Computed values

## clean (-111)-oriented slab of monoclinic ZrO2, reaction Zr(SCH3)3* + CH3SH(g) → Zr(SCH3)4* + H* (on O) at a top Zr atom (originally bonded to 6 O), in-plane supercell area: 1.33 nm2
RPBE//r2SCAN+rVV10 results
remark: not checked against measurements; a state may be metastable
ΔE of ligand uptake: -0.81 eV

## bare Mo(110) surface, band of the antisymmetric Si-C stretch of CH3 bonded to Mo and Si (one mode per cell) at the reacting site after the step SiHMe3 → SiMe3* + H*, slab model with a cell area of 1.1 nm²
PBEsol results
remark: not checked against measurements; the product may have lower forms
IR band intensity per simulation cell (electric field along the surface normal): 0.0 km/mol

## o-HfO2 (No. 29), scandium substitutional on hafnium adjacent to a nitrogen substitutional on oxygen, net charge 0, oxygen site of coordination number 3, defect symmetry C1
PBEsol at r2SCAN's lattice results
N–O bond length at the defect: 1.503 Å

## polar Pca2₁ HfO2 with cation-site Y and anion-site H fractions of 6.25% and 3.12% respectively, at zero stress, single quasirandom Hf30Y2O62H2 supercell without domain walls, tensor axes: 1 long axis, 3 along P (P = 0 in fluorite)
HSE06 results
remark: not checked against measurements
elastic constant C44: 95 GPa
elastic constant C55: 85 GPa
elastic constant C66: 126 GPa

## first-order saddle point on the gas-phase protolysis pathway from TiCl2F2 + HF to TiClF3 + HCl, on the singlet surface
ωB97X-D3(BJ) results
magnitude of the imaginary wavenumber: 547 cm-1
q_Hirshfeld (first reactant fragment): 0.02 e

## an extra Ti atom in amorphous Al3O3N, charge 0, mean over cells' lowest sites
PBEsol on r2SCAN geometries results
remark: not checked against measurements; a learned potential made the glass
E_sol vs. bulk Ti: 2.13 eV
solution energy referenced to the isolated Ti atom: -3.69 eV

## O vacancy near the Al2O3/In-terminated InP(001) interface, 5.8 Å into the amorphous Al2O3 from interface 1, the upper cation-terminated (001) face of InP against Al2O3, at a site bonded to 3 Al
HISS results
remark: one site in one model; one charge is only metastable; a nearby site is lower; a lower state of another sort isn't counted; not converged with the cell's size; a lower structure may be missing; the same calculation in HSE06 missed its lab check
ε(+2/+1) − E_VBM, InP: 2.92 eV
ε(+2/0) − E_VBM, InP: 2.52 eV

## monoclinic ZrO2 (No. 14), titanium substitutional on zirconium, charge -1, spin 1/2, about C1 symmetry, nucleus: O with 2 Zr at 2.04 to 2.06 Å and 1 Ti at 2.06 Å, 2.06 Å from the atom with the most spin
r2SCAN on HSE06 geometries results
remark: in a test radical the isotropic part was over 25% off the all-electron value
isotropic ¹⁷O hyperfine constant A_iso: 2.79 MHz
¹⁷O dipolar hyperfine coupling T (A∥ = a_iso + 2T): -1.20 MHz